Task: estimate the r2SCAN result for an O atom (bonded to 2 Ga and 1 Zn; 3.15 Å from the defect) at interstitial H (charge -1; as a hydroxyl; nearest metals Zn at 2.2 Å, Zn at 2.3 Å, Zn at 2.4 Å, Zn at 2.5 Å and Zn at 2.8 Å) in amorphous Ga-Zn mixed oxide with a molar Ga-to-Zn ratio of 1:1 (remark: not checked against measurements; a learned potential made the glass; metals trap two of the electrons; includes a lasting rearrangement of the glass; without the cell's charged background, about 0.2 eV higher per unit of positive charge; with the core hole its sign may differ).
Answer: initial-state O 1s core-level shift (CLS) from the mean O binding energy in the defect-free film 0.10 eV and initial-state contribution to the O 1s binding energy shift, referenced to the same atom with no defect present 0.00 eV

Task: estimate the r2SCAN result for an O atom (bonded to 3 In and 1 Zn; 3.86 Å from the defect) at an O vacancy with one H 3.5 Å away (charge -1; as H on metal; the missing O was bonded to 1 In and 3 Zn; the metals nearest to the vacant site are In at 1.6 Å, Zn at 1.9 Å, Zn at 2.6 Å, Zn at 2.6 Å and Zn at 3.0 Å) in amorphous In-Zn mixed oxide with a molar In-to-Zn ratio of 1:5 (remark: not checked against measurements; a learned potential made the glass; metals trap two of the electrons, and in HSE06 such forms are almost never as stable as charge +1; includes a lasting rearrangement of the glass; without the cell's charged background, about 0.2 eV higher per unit of positive charge; with the core hole its sign may differ).
Answer: initial-state O 1s core-level shift (CLS) from the mean O binding energy in the defect-free film -0.08 eV and initial-state contribution to the O 1s binding energy shift, referenced to the same atom with no defect present -0.19 eV